Simulation summary

compound; space group; functional; result
AsBrHg3Se4; P63mc; r2SCAN+rVV10; "electrons per atom (filled shells, Hg 5d) 9.9; band centre from the valence band top (filled shells, Hg 5d) -6.28 eV; electrons per atom (filled shells, As 4s) 1.8; band centre from the valence band top (filled shells, As 4s) -10.25 eV; electrons per atom (filled shells, As 4p) 2.9; electrons per atom (filled shells, Se 4p) 4.6"
BiPd2Pt; P4/mmm; r2SCAN; "electrons per atom (filled shells, Bi 6p) 2.9; band centre from the Fermi level (filled shells, Bi 6p) -5.00 eV"
Ca3Pd4P4; Immm; r2SCAN; "electrons per atom (filled shells, Pd 4d) 9.3; band centre from the Fermi level (filled shells, Pd 4d) -3.66 eV; electrons per atom (filled shells, P 3p) 4.1; band centre from the Fermi level (filled shells, P 3p) -3.81 eV"
Ag2Fe2Y5; Cmce; r2SCAN; "electrons per atom (filled shells, Y 4d) 2.1; band centre from the Fermi level (filled shells, Y 4d) -1.49 eV; electrons per atom (filled shells, Fe 3d) 6.8; band centre from the Fermi level (filled shells, Fe 3d) -2.25 eV; electrons per atom (filled shells, Ag 4d) 9.7; band centre from the Fermi level (filled shells, Ag 4d) -5.21 eV"
KNpF8; P4/nmm; r2SCAN; "electrons per atom (filled shells, F 2p) 5.3; band centre from the valence band top (filled shells, F 2p) -1.60 eV"
Ge2Rh2Th; I4/mmm; r2SCAN; "electrons per atom (filled shells, Ge 4s) 1.3; band centre from the Fermi level (filled shells, Ge 4s) -9.61 eV; electrons per atom (filled shells, Ge 4p) 2.7; band centre from the Fermi level (filled shells, Ge 4p) -3.87 eV"
IrPd3Ge4; Pm; r2SCAN; "electrons per atom (filled shells, Ge 4p) 2.6; band centre from the Fermi level (filled shells, Ge 4p) -4.03 eV"
Cl6HgPuTl; P-31c; r2SCAN+U; "electrons per atom (filled shells, Pu 5f) 5.2; band centre from the valence band top (filled shells, Pu 5f) -0.55 eV; electrons per atom (filled shells, Cl 3p) 5.4; band centre from the valence band top (filled shells, Cl 3p) -2.62 eV"
ClH2S2Y; P21/m; r2SCAN+rVV10; "electrons per atom (filled shells, Y 4d) 1.7; electrons per atom (filled shells, H 1s) 0.5; band centre from the valence band top (filled shells, H 1s) -5.00 eV; electrons per atom (filled shells, S 3p) 4.6; band centre from the valence band top (filled shells, S 3p) -2.61 eV; electrons per atom (filled shells, Cl 3p) 5.5"
As2O7Si2; P-1; r2SCAN+rVV10; "electrons per atom (filled shells, Si 3p) 0.9; band centre from the valence band top (filled shells, Si 3p) -4.86 eV; electrons per atom (filled shells, As 4s) 1.4; band centre from the valence band top (filled shells, As 4s) -6.37 eV; electrons per atom (filled shells, As 4p) 1.7; band centre from the valence band top (filled shells, As 4p) -3.72 eV"
P3SSc8Te3; R-3m; r2SCAN; "electrons per atom (filled shells, Sc 3d) 1.9; band centre from the Fermi level (filled shells, Sc 3d) -2.66 eV; electrons per atom (filled shells, P 3p) 4.1; band centre from the Fermi level (filled shells, P 3p) -3.61 eV; electrons per atom (filled shells, Te 5s) 1.7; band centre from the Fermi level (filled shells, Te 5s) -12.40 eV"
Ag2GaZn8; C2/m; r2SCAN; "electrons per atom (filled shells, Ag 4d) 9.9; band centre from the Fermi level (filled shells, Ag 4d) -5.60 eV; electrons per atom (filled shells, Zn 3d) 10; band centre from the Fermi level (filled shells, Zn 3d) -7.90 eV; electrons per atom (filled shells, Ga 4s) 1.7; band centre from the Fermi level (filled shells, Ga 4s) -6.63 eV"